crystal	system	method	remark	initial-state O 1s binding-energy shift (relative to its element's mean in the defect-free film) [eV]	initial-state O 1s binding-energy shift (relative to the same atom without the defect) [eV]
amorphous InGaZnO4 of low density (4.75 g/cm³)	O atom (bonded to 3 In; 3.39 Å from the defect) at an O vacancy (charge 0; the missing O was bonded to 3 In; nearest metals In at 1.8 Å, In at 1.9 Å, In at 2.3 Å, Ga at 3.2 Å and Zn at 3.6 Å)	DFT-r2SCAN	not checked against measurements; a learned potential made the glass; with the core hole its sign may differ	0.01	0.14